DFT results

AsSTh<sub>2</sub> (P6<sub>3</sub>/mmc, #194) was studied in DFT (r2SCAN), where its phonon-limited resistivity at 300 K along the best direction equals 21.16 μΩ cm, its ratio of the highest to the lowest resistivity by direction equals 4.54, its phonon-limited resistivity at 77 K by Ziman's formula in r2SCAN equals 5.65 μΩ cm, its rise of the phonon-limited resistivity with temperature at 300 K in r2SCAN equals 0.35 % per K, its Drude lifetime of the electrons at 300 K in r2SCAN equals 11.3 fs and its plasma energy in r2SCAN equals 3.88 eV. Within DFT (r2SCAN), AlReTc<sub>2</sub>Th<sub>2</sub> (Cmcm, #63) is found to have a logarithmic mean energy of the phonons that couple in r2SCAN of 12.3 meV, a London penetration depth without defects in r2SCAN of 77 nm, a coherence length without defects of 57 nm, a spread of the superconducting gap over the Fermi surface in r2SCAN of 42 % and a product of λ and the phonons' mean square energy in r2SCAN of 173 meV².